Within hybrid DFT (HSE06), the Co<sub>Pt</sub> defect in orthorhombic NbPtSi (Pnma) (doped with 12.5% cobalt) is found to have a density of states within about 0.4 eV of the Fermi level of 0.380 states/eV per atom.
Within DFT-PBEsol, a neutral S vacancy (5-fold site) in KThCuS3 (Cmcm) (36-atom cell, from the pure elements) is found to have a formation energy of 4.11 eV.
MgPd2Cu (I4/mmm) was studied in BEEF-vdW, where its density of states within about 0.4 eV of the Fermi level equals 0.236 states/eV per atom.
The Te<sub>S</sub> defect in orthorhombic NbWSSe<sub>3</sub> (Pmn2<sub>1</sub>) (1 of 4 replaced) was studied in DFT (LDA), where its density of states within about 0.4 eV of the Fermi level equals 0.469 states/eV per atom.